Computed values

With r2SCAN+rVV10, we obtain for cubic antiperovskite Ba3BiN an average partial charge on barium by Bader partitioning of 1.25 e, an average partial charge on bismuth by Bader partitioning of -1.86 e and an average partial charge on nitrogen by Bader partitioning of -1.88 e.
With r²SCAN, we obtain for rhombohedral Gd2Co17 an average partial charge on gadolinium by Bader partitioning of 1.51 e and an average partial charge on cobalt by Bader partitioning of -0.18 e.
With r2SCAN+rVV10, we obtain for CsAcHfS4 [P21/m, #11] an average partial charge on cesium by Bader partitioning of 0.83 e, an average partial charge on actinium by Bader partitioning of 2.10 e, an average partial charge on hafnium by Bader partitioning of 2.06 e and an average partial charge on sulfur by Bader partitioning of -1.25 e.
With r²SCAN, we obtain for CsOsO4 [I41/a, #88] an average partial charge on cesium by Bader partitioning of 0.93 e, an average partial charge on osmium by Bader partitioning of 2.59 e and an average partial charge on oxygen by Bader partitioning of -0.88 e.
With r²SCAN, we obtain for Eu3Pd2P4 [C2/m, #12] an average partial charge on europium by Bader partitioning of 1.44 e, an average partial charge on palladium by Bader partitioning of -0.58 e and an average partial charge on phosphorus by Bader partitioning of -0.79 e.
With r²SCAN, we obtain for Ti7As2S2 [Imm2, #44] an average partial charge on titanium by Bader partitioning of 1.01 e, an average partial charge on arsenic by Bader partitioning of -1.72 e and an average partial charge on sulfur by Bader partitioning of -1.81 e.
With r²SCAN, we obtain for SrTi(AsO4)2 [P-3, #147] an average partial charge on strontium by Bader partitioning of 1.71 e, an average partial charge on titanium by Bader partitioning of 2.44 e, an average partial charge on arsenic by Bader partitioning of 2.85 e and an average partial charge on oxygen by Bader partitioning of -1.23 e.
Calculations on V2IrSi2 [P4/mbm] with r²SCAN yield an average partial charge on vanadium by Bader partitioning of 1.09 e, an average partial charge on iridium by Bader partitioning of -2.30 e and an average partial charge on silicon by Bader partitioning of 0.06 e.
With r2SCAN+rVV10, we obtain for SrCu2Bi2 [P21/m] an average partial charge on strontium by Bader partitioning of 1.41 e, an average partial charge on copper by Bader partitioning of -0.20 e and an average partial charge on bismuth by Bader partitioning of -0.50 e.
With r²SCAN, we obtain for α-SnF2 [C2/c] an average partial charge on tin by Bader partitioning of 1.60 e and an average partial charge on fluorine by Bader partitioning of -0.80 e.
With r2SCAN+rVV10, we obtain for C15H15AsMoO3Si [P-1] an average partial charge on molybdenum by Bader partitioning of 1.30 e, an average partial charge on hydrogen by Bader partitioning of 0.05 e, an average partial charge on silicon by Bader partitioning of 2.93 e, an average partial charge on carbon by Bader partitioning of -0.13 e, an average partial charge on arsenic by Bader partitioning of 0.74 e and an average partial charge on oxygen by Bader partitioning of -1.23 e.
With r²SCAN, we obtain for Sc5Rh6Sn [Immm, #71] an average partial charge on scandium by Bader partitioning of 1.58 e, an average partial charge on rhodium by Bader partitioning of -1.37 e and an average partial charge on tin by Bader partitioning of 0.31 e.
Calculations on CoPd2S2 [Ibam] with r²SCAN yield an average partial charge on cobalt by Bader partitioning of 0.51 e, an average partial charge on palladium by Bader partitioning of 0.24 e and an average partial charge on sulfur by Bader partitioning of -0.49 e.
With r2SCAN+rVV10, we obtain for Tl4O3 [P21/m, #11] an average partial charge on thallium by Bader partitioning of 0.85 e and an average partial charge on oxygen by Bader partitioning of -1.14 e.
Calculations on MnHf3Se6 [R-3, #148] with r²SCAN yield an average partial charge on manganese by Bader partitioning of 1.06 e, an average partial charge on hafnium by Bader partitioning of 1.94 e and an average partial charge on selenium by Bader partitioning of -1.14 e.
With r2SCAN+U, we obtain for Na3Cr2MoO6 [C2/m, #12] an average partial charge on sodium by Bader partitioning of 0.86 e, an average partial charge on chromium by Bader partitioning of 1.82 e, an average partial charge on molybdenum by Bader partitioning of 1.87 e and an average partial charge on oxygen by Bader partitioning of -1.35 e.
Calculations on Zr2Te4O11Br2 [P-1, #2] with r2SCAN+rVV10 yield an average partial charge on zirconium by Bader partitioning of 2.76 e, an average partial charge on tellurium by Bader partitioning of 2.39 e, an average partial charge on bromine by Bader partitioning of -0.63 e and an average partial charge on oxygen by Bader partitioning of -1.26 e.
With r2SCAN+rVV10, we obtain for SrTe2 [C2/c, #15] an average partial charge on strontium by Bader partitioning of 1.49 e and an average partial charge on tellurium by Bader partitioning of -0.74 e.
Calculations on BaPd2Bi2 [P4/nmm, #129] with r2SCAN+rVV10 yield an average partial charge on barium by Bader partitioning of 1.29 e, an average partial charge on palladium by Bader partitioning of -0.62 e and an average partial charge on bismuth by Bader partitioning of -0.03 e.
Calculations on AcMo3(BO3)4 [R32, #155] with r2SCAN+U yield an average partial charge on actinium by Bader partitioning of 2.38 e, an average partial charge on molybdenum by Bader partitioning of 2.06 e, an average partial charge on boron by Bader partitioning of 2.42 e and an average partial charge on oxygen by Bader partitioning of -1.52 e.
Calculations on Ca3MgO [Pm-3m, #221] with r²SCAN yield an average partial charge on calcium by Bader partitioning of 1.26 e, an average partial charge on magnesium by Bader partitioning of -2.17 e and an average partial charge on oxygen by Bader partitioning of -1.60 e.
With r2SCAN+rVV10, we obtain for Sc5Bi4 [I4/m, #87] an average partial charge on scandium by Bader partitioning of 1.36 e and an average partial charge on bismuth by Bader partitioning of -1.69 e.
Calculations on Ca5YTe6 [C2/m, #12] with r2SCAN+rVV10 yield an average partial charge on calcium by Bader partitioning of 1.44 e, an average partial charge on yttrium by Bader partitioning of 1.79 e and an average partial charge on tellurium by Bader partitioning of -1.50 e.
Calculations on Sr4CaMn2O6S2 [P-4m2, #115] with r²SCAN yield an average partial charge on strontium by Bader partitioning of 1.57 e, an average partial charge on calcium by Bader partitioning of 1.47 e, an average partial charge on manganese by Bader partitioning of 1.70 e, an average partial charge on oxygen by Bader partitioning of -1.36 e and an average partial charge on sulfur by Bader partitioning of -1.50 e.
Calculations on Ca3Ga2As4 [C2/c, #15] with r²SCAN yield an average partial charge on calcium by Bader partitioning of 1.45 e, an average partial charge on gallium by Bader partitioning of 0.68 e and an average partial charge on arsenic by Bader partitioning of -1.43 e.
Calculations on Cs2CaCd2Se4 [C2/m] with r2SCAN+rVV10 yield an average partial charge on cesium by Bader partitioning of 0.79 e, an average partial charge on calcium by Bader partitioning of 1.50 e, an average partial charge on cadmium by Bader partitioning of 0.70 e and an average partial charge on selenium by Bader partitioning of -1.12 e.
With r2SCAN+U, we obtain for Sr2U2O7 [Imma] an average partial charge on strontium by Bader partitioning of 1.65 e, an average partial charge on uranium by Bader partitioning of 2.83 e and an average partial charge on oxygen by Bader partitioning of -1.28 e.
Calculations on Ti2IrAu [P4/mmm, #123] with r²SCAN yield an average partial charge on titanium by Bader partitioning of 1.41 e, an average partial charge on iridium by Bader partitioning of -1.64 e and an average partial charge on gold by Bader partitioning of -1.18 e.
Calculations on BaSn2S3 [P21/m, #11] with r2SCAN+rVV10 yield an average partial charge on barium by Bader partitioning of 1.48 e, an average partial charge on tin by Bader partitioning of 0.96 e and an average partial charge on sulfur by Bader partitioning of -1.13 e.
Calculations on ZrCo2Si2 [I4/mmm, #139] with r²SCAN yield an average partial charge on zirconium by Bader partitioning of 1.70 e, an average partial charge on cobalt by Bader partitioning of -0.70 e and an average partial charge on silicon by Bader partitioning of -0.15 e.
With r2SCAN+rVV10, we obtain for C8H2Mn2O6 [R-3, #148] an average partial charge on manganese by Bader partitioning of 1.55 e, an average partial charge on hydrogen by Bader partitioning of 0.10 e, an average partial charge on carbon by Bader partitioning of 0.56 e and an average partial charge on oxygen by Bader partitioning of -1.30 e.
With r²SCAN, we obtain for KBa2Nb3O10 [P4/mmm, #123] an average partial charge on potassium by Bader partitioning of 0.91 e, an average partial charge on barium by Bader partitioning of 1.59 e, an average partial charge on niobium by Bader partitioning of 2.81 e and an average partial charge on oxygen by Bader partitioning of -1.25 e.